Calculated properties

| Compound | Space group | System | Theory | Result |
|---|---|---|---|---|
| MgGe<sub>0.375</sub>Si<sub>0.625</sub>N<sub>2</sub> | Pna2<sub>1</sub> | configurationally random alloy | r2SCAN | energy of formation -1.1 eV/atom |
| NbO<sub>2</sub> (001) | I4<sub>1</sub>/amd | terminated by NbO<sub>2</sub> over NbO<sub>2</sub> | r2SCAN | work function 3.3 eV |